Crystal  Symmetry  Functional  C11 [GPa]  C12 [GPa]  C13 [GPa]  C33 [GPa]  C44 [GPa]  C66 [GPa]
CoPd2Pt5  I4/mmm  r2SCAN meta-GGA  312  206  188  311  92.5  114